Simulation summary

HSE06 predicts that rhombohedral Al₂PSb in R3m has a calculated energy gap of 1.08 eV.